| compound | symmetry | theory | remark | energy of mixing from LiTaO3 and KTaO3 in the R3c structure [meV/atom] |
|---|---|---|---|---|
| KLiTa₂O₆ | R3, #146 | AM05 | doubtful: it includes the strain energy of another functional's geometry | 48.69 |